Computed values

Calculations on Au2 Br4 Cs5 Rb1 [No. 5] with PBEsol yield a direction-averaged optical dielectric constant of 3.035 and an orientationally averaged refractive index in the long-wavelength limit of 1.742.